When a sheet of PtSSe is calculated with GGA-PBE, the average in-plane Young's modulus of the sheet is 74.02 N/m.
When TaWCo6 [P-6m2] is calculated with GGA-PBE, the D(E) averaged from about 0.2 eV below to about 0.2 eV above E_F is 1.014 states/eV per atom.